Calculated properties

orthorhombic Re₃B (space group Cmcm) by r2SCAN with spin–orbit coupling (remark: not checked against measurements; the lattice has imaginary phonons at 295 K in one or more functionals) -> G/A (ballistic) across (111) 0.846 ×10¹⁵ S/m², direction-averaged specific Sharvin conductance 0.727 ×10¹⁵ S/m²
orthorhombic Al₄CoLa (space group Pmma), structure optimized with r2SCAN, axes chosen so that a > c > b by r2SCAN -> G/A (ballistic) across (001) 0.123 ×10¹⁵ S/m², G/A (ballistic) across (100) 0.119 ×10¹⁵ S/m², G/A (ballistic) across (010) 0.100 ×10¹⁵ S/m², G/A (ballistic) across (110) 0.110 ×10¹⁵ S/m², G/A (ballistic) across (101) 0.128 ×10¹⁵ S/m², G/A (ballistic) across (011) 0.111 ×10¹⁵ S/m²
Heusler LiAg2In (space group Fm-3m), r2SCAN structure by r2SCAN -> G/A (ballistic) across (001) 0.801 ×10¹⁵ S/m², G/A (ballistic) across (110) 0.771 ×10¹⁵ S/m², G/A (ballistic) across (111) 0.798 ×10¹⁵ S/m²
tetragonal Ta₄N₅ (space group I4/m), r2SCAN-relaxed structure by LAK -> G/A (ballistic) across (001) 0.744 ×10¹⁵ S/m², G/A (ballistic) across (100) 0.237 ×10¹⁵ S/m², G/A (ballistic) across (110) 0.246 ×10¹⁵ S/m², G/A (ballistic) across (101) 0.675 ×10¹⁵ S/m², G/A (ballistic) across (111) 0.624 ×10¹⁵ S/m²
hcp Os, r2SCAN-relaxed structure by r2SCAN -> G/A (ballistic) across (0001) 1.43 ×10¹⁵ S/m², G/A (ballistic) across (101̄0) 1.12 ×10¹⁵ S/m², G/A (ballistic) across (112̄0) 1.18 ×10¹⁵ S/m², G/A (ballistic) across (101̄1) 1.33 ×10¹⁵ S/m²
orthorhombic NbSrO₃, r²SCAN meta-GGA geometry, axes labelled b, c, a from longest to shortest by r2SCAN with spin–orbit coupling -> G/A (ballistic) across (001) 0.508 ×10¹⁵ S/m², G/A (ballistic) across (100) 0.512 ×10¹⁵ S/m², G/A (ballistic) across (010) 0.443 ×10¹⁵ S/m², G/A (ballistic) across (110) 0.530 ×10¹⁵ S/m², G/A (ballistic) across (101) 0.450 ×10¹⁵ S/m², G/A (ballistic) across (011) 0.527 ×10¹⁵ S/m²
cubic TlLi₃ (space group Fm3̄m), r2SCAN-relaxed structure by r2SCAN with spin–orbit coupling -> G/A (ballistic) across (001) 0.666 ×10¹⁵ S/m², G/A (ballistic) across (110) 0.673 ×10¹⁵ S/m², G/A (ballistic) across (111) 0.691 ×10¹⁵ S/m²
orthorhombic Sn₃Au₃K (space group Pmmn), r2SCAN-relaxed structure, a < b < c by LAK -> G/A (ballistic) across (001) 0.382 ×10¹⁵ S/m², G/A (ballistic) across (100) 0.406 ×10¹⁵ S/m², G/A (ballistic) across (010) 0.311 ×10¹⁵ S/m², G/A (ballistic) across (110) 0.384 ×10¹⁵ S/m², G/A (ballistic) across (101) 0.395 ×10¹⁵ S/m², G/A (ballistic) across (011) 0.333 ×10¹⁵ S/m²
η2-CuAl (space group C2/m) by PBEsol (remark: not checked against measurements) -> G/A (ballistic) across (111) 0.642 ×10¹⁵ S/m², direction-averaged specific Sharvin conductance 0.623 ×10¹⁵ S/m²
hexagonal Al₃Ni₂Y (space group P6/mmm), r2SCAN-relaxed structure by r2SCAN -> G/A (ballistic) across (0001) 0.461 ×10¹⁵ S/m², G/A (ballistic) across (101̄0) 0.392 ×10¹⁵ S/m², G/A (ballistic) across (112̄0) 0.390 ×10¹⁵ S/m², G/A (ballistic) across (101̄1) 0.473 ×10¹⁵ S/m²
cubic HgY (space group Pm3̄m), r2SCAN-relaxed structure by PBEsol -> G/A (ballistic) across (001) 0.556 ×10¹⁵ S/m², G/A (ballistic) across (110) 0.622 ×10¹⁵ S/m², G/A (ballistic) across (111) 0.634 ×10¹⁵ S/m²
Pd7P3 (space group R-3), r2SCAN structure by PBEsol -> G/A (ballistic) across (0001) 0.331 ×10¹⁵ S/m², G/A (ballistic) across (101̄0) 0.328 ×10¹⁵ S/m², G/A (ballistic) across (112̄0) 0.324 ×10¹⁵ S/m², G/A (ballistic) across (101̄1) 0.332 ×10¹⁵ S/m²
MgZn2-type Mg₂Ba, r2SCAN-relaxed structure by r2SCAN -> G/A (ballistic) across (0001) 0.180 ×10¹⁵ S/m², G/A (ballistic) across (101̄0) 0.367 ×10¹⁵ S/m², G/A (ballistic) across (112̄0) 0.376 ×10¹⁵ S/m², G/A (ballistic) across (101̄1) 0.340 ×10¹⁵ S/m²
beta-brass (CuZn) (space group Pm-3m) by HSE06 (remark: not checked against measurements) -> G/A (ballistic) across (001) 1.04 ×10¹⁵ S/m², G/A (ballistic) across (110) 1.03 ×10¹⁵ S/m², G/A (ballistic) across (111) 1.09 ×10¹⁵ S/m², direction-averaged specific Sharvin conductance 1.05 ×10¹⁵ S/m²
orthorhombic CoHfAs (space group Pnma), r²SCAN geometry, b < a < c setting by LAK (remark: its Fermi surface is small, so slight doping could change this greatly) -> G/A (ballistic) across (001) 0.0360 ×10¹⁵ S/m², G/A (ballistic) across (100) 0.0309 ×10¹⁵ S/m², G/A (ballistic) across (010) 0.0514 ×10¹⁵ S/m², G/A (ballistic) across (110) 0.0476 ×10¹⁵ S/m², G/A (ballistic) across (101) 0.0363 ×10¹⁵ S/m², G/A (ballistic) across (011) 0.0490 ×10¹⁵ S/m²
hexagonal Sn₅Ba (space group P6/mmm), r2SCAN-relaxed structure by r2SCAN -> G/A (ballistic) across (0001) 0.283 ×10¹⁵ S/m², G/A (ballistic) across (101̄0) 0.671 ×10¹⁵ S/m², G/A (ballistic) across (112̄0) 0.682 ×10¹⁵ S/m², G/A (ballistic) across (101̄1) 0.597 ×10¹⁵ S/m²
osbornite (TiN) by r2SCAN with spin–orbit coupling (remark: not checked against measurements) -> G/A (ballistic) across (001) 1.13 ×10¹⁵ S/m², G/A (ballistic) across (110) 1.26 ×10¹⁵ S/m², G/A (ballistic) across (111) 1.32 ×10¹⁵ S/m², direction-averaged specific Sharvin conductance 1.25 ×10¹⁵ S/m²
BaAu2 (space group P6/mmm), r2SCAN structure by LAK -> G/A (ballistic) across (0001) 0.196 ×10¹⁵ S/m², G/A (ballistic) across (101̄0) 0.313 ×10¹⁵ S/m², G/A (ballistic) across (112̄0) 0.313 ×10¹⁵ S/m², G/A (ballistic) across (101̄1) 0.283 ×10¹⁵ S/m²
orthorhombic SnBa (space group Cmcm), r²SCAN geometry, c < a < b setting by LAK -> G/A (ballistic) across (111) 0.0849 ×10¹⁵ S/m²
tetragonal Ni₂SrSb₂ (space group I4/mmm), r2SCAN-relaxed structure by LAK -> G/A (ballistic) across (001) 0.557 ×10¹⁵ S/m², G/A (ballistic) across (100) 0.495 ×10¹⁵ S/m², G/A (ballistic) across (110) 0.485 ×10¹⁵ S/m², G/A (ballistic) across (101) 0.514 ×10¹⁵ S/m², G/A (ballistic) across (111) 0.497 ×10¹⁵ S/m²
orthorhombic ReTaSi (space group Ima2), r²SCAN geometry, c < a < b setting by LAK -> G/A (ballistic) across (001) 0.106 ×10¹⁵ S/m², G/A (ballistic) across (100) 0.140 ×10¹⁵ S/m², G/A (ballistic) across (010) 0.160 ×10¹⁵ S/m², G/A (ballistic) across (110) 0.145 ×10¹⁵ S/m², G/A (ballistic) across (101) 0.143 ×10¹⁵ S/m², G/A (ballistic) across (011) 0.134 ×10¹⁵ S/m²
orthorhombic PbZn₅La₂ (space group Cmcm), r²SCAN meta-GGA geometry, axes labelled b, c, a from longest to shortest by HSE06 -> G/A (ballistic) across (001) 0.263 ×10¹⁵ S/m², G/A (ballistic) across (100) 0.372 ×10¹⁵ S/m², G/A (ballistic) across (010) 0.182 ×10¹⁵ S/m², G/A (ballistic) across (110) 0.363 ×10¹⁵ S/m², G/A (ballistic) across (101) 0.353 ×10¹⁵ S/m², G/A (ballistic) across (011) 0.248 ×10¹⁵ S/m²
orthorhombic AlY₃C₃ (space group Pmma), r²SCAN geometry, b < a < c setting by LAK (remark: without dispersion, so weakly bound layers or chains may lie too far apart) -> G/A (ballistic) across (111) 0.341 ×10¹⁵ S/m²
rhombohedral Cu₄NaSb₂ (space group R3̄m), r2SCAN-relaxed structure by HSE06 -> G/A (ballistic) across (0001) 0.0383 ×10¹⁵ S/m², G/A (ballistic) across (101̄0) 0.447 ×10¹⁵ S/m², G/A (ballistic) across (112̄0) 0.421 ×10¹⁵ S/m², G/A (ballistic) across (101̄1) 0.443 ×10¹⁵ S/m²